YRhAl4 (Cmcm); r2SCAN meta-GGA; Y 4d PDOS per atom integrated over occupied states 2.3; Y 4d-band center vs. EF (occupied states) -2.36 eV; Rh 4d PDOS per atom integrated over occupied states 8.5; Rh 4d-band center vs. EF (occupied states) -3.23 eV; Al 3p PDOS per atom integrated over occupied states 2.1; Al 3p-band center vs. EF (occupied states) -3.32 eV
cobalt iridium telluride (Co3IrTe8) (C2/m); r2SCAN+rVV10; volume 23.0 A^3/atom
lanthanum cobalt oxide (La4Co3O9) (Pnma); r2SCAN+U; O 2p PDOS per atom integrated over occupied states 4.9; normalized first moment of the occupied O 2p projected density of states about the VBM -3.17 eV
Mg-Rh-Pt compound MgRhPt6 (P4/mmm); r2SCAN meta-GGA; shear modulus G 86.6 GPa; elastic modulus (E) 231 GPa; Poisson's ratio 0.33; theoretical density 17.8 g/cm3; B 230 GPa; universal anisotropy index A^U 0.30
Co3FeS8 (R-3); r2SCAN meta-GGA; electronic DOS at the Fermi energy 0.30 per eV per atom
inverse perovskite Sc3InC; r2SCAN meta-GGA; electronic DOS at the Fermi energy 0.068 per eV per atom
CaFe6Ge6 (P6/mmm); r2SCAN meta-GGA; electric field gradient (EFG) Vzz at calcium nuclei -0.28 ×10²¹ V/m²; quadrupole asymmetry parameter for calcium 0.00; absolute value of the nuclear quadrupole coupling constant of calcium 0.273 MHz; highest-frequency Ca NQR line 0.059 MHz; electric field gradient (EFG) Vzz at iron nuclei -3.23 ×10²¹ V/m²; quadrupole asymmetry parameter for iron 0.78
strontium tungsten molybdenum oxide (Sr2WMoO6) (P21/c); r2SCAN+U; nearest-neighbour bond length d(W–O) 1.91 Å; nearest-neighbour bond length d(Mo–O) 2.10 Å; nearest-neighbour bond length d(Sr–O) 2.54 Å
sodium boride (NaB15) (I212121); r2SCAN meta-GGA; splitting of the top two valence bands 0.33 eV
zirconium copper indium nitride (Zr4CuInN2) (P-6m2); r2SCAN meta-GGA; reflectance dip wavelength 560 nm; reflectivity at the dip 47 %
Zr6Sb2P (P-62m); r2SCAN meta-GGA; avg. Bader vol. (Zr) 17.9 Å³; avg. Bader vol. (Sb) 31.0 Å³; avg. Bader vol. (P) 22.5 Å³
Na2B2S7 (C2/c); r2SCAN meta-GGA; avg. Bader vol. (Na) 10.7 Å³; avg. Bader vol. (B) 3.4 Å³; avg. Bader vol. (S) 27.3 Å³